DFT results

| crystal | system | theory | remark | result |
|---|---|---|---|---|
| gaseous EtCp | name: ethylcyclopentadienyl radical | ωB97M-V//ωB97X-D3(BJ) | not checked against measurements; spin-contaminated | vertical ionization energy 7.88 eV |
| CH2C(CH2)CHO/Ru(10-11) | - | rev-vdW-DF2 | this method missed its lab check | E_f [CH4(g)/H2O(g)/H2(g) reference] 2.48 eV |